Computed values

We ran PBE+D4 on hcp Cd (external pressure of 2 GPa) and found that its density of states within about 0.2 eV of the Fermi energy is 0.281 states/eV per atom.
When cubic LiPb2Sn [Fm-3m, No. 225] is calculated with PBEsol, the D_calc is 8.558 g cm⁻³, the average nearest-neighbour interatomic distance is 3.241 Å, the cell parameter a is 7.484 Å and the average distance from the Pb site to its 8 nearest neighbors is 3.241 Å.
We ran LDA on half-Heusler ScNiSb [F-43m] (remark: doubtful: the gap is so narrow that the bands may be inverted) and found that its hole effective mass mh* harmonically averaged over directions is 0.366 m_0.
We ran MACE-MPA-0 (machine-learned potential) on TaNbP2 [P-6m2] and found that its bulk modulus B0 is 187 GPa.